Calculated properties

[r2SCAN meta-GGA] CsZnSbBrCl₅ [P1, No. 1]: me* = 1.42 m₀
[r2SCAN meta-GGA] Sr₄HfGe₃O₁₂ [P1̄, No. 2]: ΘD (elastic) = 611.0 K
[GGA-PBEsol] YCoIrGe₂ [I4̄m2, No. 119]: crystallographic density Dx = 9.861 g/cm³, nearest-neighbor distance averaged over all atoms = 2.528 Å, lattice parameter a = 3.997 Å, lattice constant c = 10.23 Å, average Y-site bond length (16 nearest neighbors) = 3.169 Å
[GGA-PBEsol] TiV₃ [P4/nmm, No. 129] (remark: doubtful): ρph(300 K) in the ab plane = 52.49 micro-ohm cm, ρph(300 K) along c = 139.9 micro-ohm cm, e-ph coupling constant = 1.972, electron mean free path λ (300 K) = 0.963 nm
[HSE06 hybrid DFT] AlGa3P2Sb2 [C2], -1% biaxial strain in the (100) plane: calculated Eg = 1.71 eV
[HSE06+D3(BJ)] ScTeBr [C2/m, No. 12] (remark: without LO-TO splitting): highest Γ-point phonon frequency = 304 1/cm
[AM05] Ti₂NiB₂ [Cmmm, No. 65]: N(E) within ~0.2 eV of EF = 0.655 states/eV per atom
[GGA-PBEsol] L10 VIr [P4/mmm, No. 123]: enthalpy of formation = -0.50 eV atom⁻¹